Calculated properties

crystal; case; theory; remark; shortest nonbonded S···F distance between adsorbate S and surface F [angstrom]; maximum change in S–H bond length upon adsorption [angstrom]
H2S adsorbed on Si(111)-(1×1)-F with monolayer F termination of the top Si atoms; coverage 0.87 per nm², intact; r2SCAN+rVV10; an idealized termination; 2.90; 0.002